non-crystalline SiO2 with free OH at an areal density of 1.4 nm⁻², etch step (*O)3SiF + HF(g) + HF(g) → (*O)2SiF2 + *OH + HF(g) (HF breaking the Si-O back bond, with a second HF as the proton's relay), at the Si that starts bonded to F at 1.58, O at 1.63, O at 1.63 and O at 1.65 Å, whose 1.65 Å bond breaks, 1.45 nm² cell / HSE06-D3(BJ)//r2SCAN+rVV10 with a ωB97M-V cluster correction (remark: r2SCAN+rVV10 missed its lab check on barriers; a lower path may exist; one patch of a glass that a learned potential made; one site of one small amorphous model; other bonds change too; the surface is metastable, as it has a lower form) / transition-state energy (relative to the separated reactants): 0.45 eV / reverse barrier (from the adsorbed products): 2.94 eV
wurtzite AlN with B on 4.17% of the cation sites, (0001) film at 0% biaxial strain, one quasi-random Al46B2N48 cell, uniform polarization reversal through the layered hexagonal structure / r2SCAN+rVV10 / spontaneous polarization (half the charge switched along c): 137.1 μC/cm² / mean travel of the anions relative to the cations: 1.171 Å / effective charge of an anion over its travel: -2.97 e
In-Ga-Zn oxide (amorphous, 5:1:6 metal atomic ratio), O atom (bonded to 2 In and 2 Zn; 2.97 Å from the defect) at interstitial H (charge -1; as H on metal; nearest metals In at 1.9 Å, In at 1.9 Å, In at 2.8 Å, Zn at 3.0 Å and Zn at 3.2 Å) / HSE06 on r2SCAN geometries (remark: such values missed their lab check; a learned potential made the glass; usually not the lowest form at this charge) / quadrupole coupling C_Q of ¹⁷O: 4.27 MHz
bare (111) face of copper, reaction Hf(OtBu)4 → C16H35HfO4* + H* (by C-H scission; Hf(OtBu)4 = tetrakis(tert-butoxo)hafnium) at a full inhibitor layer of butylphosphonic acid (bound by BuPO3H2 → PC4H10O3* + ½ H2; 5.4 per nm²), 1.48 nm² cell, gas at 10 Pa / transition-state theory on r2SCAN+rVV10 (remark: not checked against measurements; a surface atom is drawn up, over an unknown barrier; from a constrained structure, not a true saddle; with estimated vibrations) / Arrhenius activation energy of the reaction from the adsorbed state (250 °C): 3.43 eV / log10 of the prefactor of the reaction from the adsorbed state in s⁻¹ (250 °C): 11.6 / log10 of the rate constant of the reaction from the adsorbed state in s⁻¹ (250 °C): -21.5 / log10 of the reaction probability per collision (250 °C): -37.3
tetragonal P42/nmc HfO2 with Ce substituting 12.5% of the cations, clamped to the polar phase's (111) plane at -2% biaxial strain, in its own lowest orientation, one quasi-random Hf28Ce4O64 cell / r2SCAN (remark: not checked against measurements; the tetragonal cell is distorted, and is tetragonal only on average) / shortest edge of the pseudocubic cell: 5.147 Å / middle edge of the pseudocubic cell: 5.155 Å / longest edge of the pseudocubic cell: 5.295 Å
initially unpassivated, dimerized germanium (100) in the buckled p(2×2) structure, after adsorbing 6.3 oxygen atoms per nm², reaction H2O(g) → O(surface) + H2(g), 1.28 nm² cell / HSE06//r2SCAN+rVV10 (remark: r2SCAN+rVV10 missed its lab check on metals; a rebuilt layer, which a real surface needn't reach) / mean reaction energy (from zero up to this coverage): 0.02 eV
aqueous [Hg(OH)3]⁻, T-shaped, singlet / B3LYP-D4/C-PCM with no outer waters / shortest bond length from Hg to hydroxide: 2.053 Å / longest bond length from Hg to hydroxide: 2.428 Å
reaction CHNH2* → NH2* + CH* on Si-terminated PtSi(011) (axes b < a < c) / harmonic transition-state theory on RPBE//rev-vdW-DF2 / log10 of the forward rate constant in s⁻¹ (200 °C): -1.1 / log10 of the forward rate constant in s⁻¹ (300 °C): 1.2 / log10 of the forward rate constant in s⁻¹ (400 °C): 2.9